r2SCAN ΔSCF on r2SCAN+rVV10 geometries run on a-InGaZnO4 with OH coverage of 6.9 nm⁻², surface Zn atom (bonded to 4 O; 2.6 Å below the adsorbate-free surface's top heavy atom) beside reacted Zr(NEtMe)4 (turned into C12H33N4Zr (with H from the slab, on Ga and O)), θ = 0.43 nm⁻² (remark: its lab check passed, but had no case like this; one small patch, and a learned potential made the glass; the surface is metastable, as it has a lower form; its calibration, in a metal, may not carry over; other products may be lower) finished: core-level Zn 2p3/2 binding energy (from the vacuum level of the adsorbate-free surface, calibrated to one measured line) = 1026.10 eV